Formula  System  Method  Result
N2O adsorbed on Ru(0001) precovered with 1.3 dmbd per nm²  1.59 nm² cell, dmbd: 2,3-dimethylbutadiene  rev-vdW-DF2  shortest interfacial N–Ru bond, adsorbate N to surface Ru 1.99 Å; shortest interfacial O–Ru bond, adsorbate O to surface Ru 2.10 Å; N-N bond length of the adsorbed species 1.38 Å; d(N–O) in the adsorbate 1.38 Å
HNMe2 adsorbed on bare RuO2(110)  coverage 0.85 per nm², intact  vdW-DF2  closest bonding distance of adsorbate N to surface Ru 2.25 Å